Simulation summary

At the DFT (r2SCAN) level, an iridium substitutional on cobalt (next to 9 Co and 3 Ni) in Co3Ni2Cu2 (No. 160) (16.7% Ir-doped) shows a DOS within ~0.4 eV of EF of 0.848 states/eV per atom, a spin polarization around the Fermi energy of -60.46 %, a total magnetic moment per cell of 12.61 μ_B and a maximum atom-resolved spin moment of 1.985 μ_B.
According to hybrid DFT (HSE06), the (010) surface of K5H3F2 (C2/m) (3.8 Å film) has an electron affinity χ of 0.63 eV.
At the HSEsol level, the neutral aluminum vacancy (next to 1 N) in Al3N2As (No. 186) (48 atoms per supercell) shows a DOS within ~0.4 eV of EF of 0.054 states/eV per atom.
At the r2SCAN+D3(BJ) level, a neutral Ga vacancy in Sc2AgGa2 (P4/mbm) (30-atom cell) shows a DOS within ~0.4 eV of EF of 0.607 states/eV per atom.
According to HSE06@PBE, the ordered Si0.5Ge0.5(0001) surface (No. 187) (19.3 Å film with H-terminated surfaces) has a computed minimum direct band gap of 1.250 eV.
According to r2SCAN+rVV10, a sheet of TlCrO2Cl2 (Pmm2) (1 layer) has a cleaving energy of 0.24 J m⁻².
At the DFT (r2SCAN) level, the (001) surface of Au5Zn2Al2 (C2/m) (15.5 Å film) shows an average nearest-neighbor distance ⟨dNN⟩ of 2.586 Å, an extent of the slab's atomic coordinates along the surface normal of 13.66 Å and a shortest interatomic distance of 2.510 Å.
According to HSE06+D3(BJ), an arsenic substitutional on selenium (site 3 of 3) in ordered GeS0.5Se1.5 (No. 8) (5.56% As-doped) has a computed widest band gap in the vicinity of the Fermi level of 1.664 eV, a computed E_LUMO − E_HOMO of 1.664 eV, a total magnetic moment per cell of 1 μ_B and a maximum atom-resolved spin moment of 0.404 μ_B.
According to DFT (PBEsol), the neutral uranium vacancy in UFe3B2 (No. 191) (pure-element reservoirs, 36-atom supercell) has an E_f of 4.44 eV.
At the DFT (PBEsol) level, the ordered BaSe0.5Te0.5(11-20) surface (No. 166) (slab thickness = 14.3 Å) shows an electron affinity χ of 2.54 eV.
At the DFT (PBEsol) level, a platinum substitutional on ruthenium (next to 3 Sb and 6 U) in URuSb (No. 189) (site fraction 1/9) shows a substitution energy E_sub of -0.34 eV.
At the DFT (r2SCAN) level, the neutral nickel vacancy (8-fold site) in SrY2Ni4Ga2 (No. 12) (27 atoms per supercell) shows a mean outward relaxation of the nearest neighbours around the defect of -0.013 Å and a maximum change in position of a host atom of 0.204 Å.
According to PBEsol+DMFT, ScFe8Al3 (No. 156) has a maximum dynamically screened moment of a d shell in the paramagnetic state of 1.226 μ_B and a maximum equal-time d-shell moment of 2.106 μ_B.
At the hybrid DFT (HSE06) level, the neutral carbon vacancy (next to 3 Hf and 3 Ti) in Hf2WTiC4 (No. 160) (pure-element reservoirs, 32-atom supercell) (remark: doubtful: it includes the strain energy of another functional's geometry) shows an E_f of 1.12 eV.
At the DFT (r2SCAN) level, Be substituting for Si in beta-Si3N4 (P63/m) (1 in 18) shows a lattice parameter along the a axis of 7.603 Å, a c of 2.900 Å, an average distance from the impurity site to the 4 nearest atoms of 1.738 Å and a ΔV_atom/V_atom of -0.042 %.
According to r2SCAN+D3(BJ)-ATM, the (10-10) surface of CsVI3 (P63/mmc) (6.9 Å film) (remark: not the ground state) has an electron affinity χ of 2.21 eV.